Calculated properties

## Rh₄GeSb₃ [Pm]
DFT (r2SCAN) results
G-modulus: 66 GPa
E-modulus: 173 GPa

## V₄Sr₄O₁₁ [C2/m]
DFT (r2SCAN) results
largest atomic magnetic moment: 1.48 Bohr magnetons
saturation magnetisation μ_0M_s: 0.00 T
energy of the lowest non-ferromagnetic order relative to the ferromagnetic state: -31 meV per magnetic atom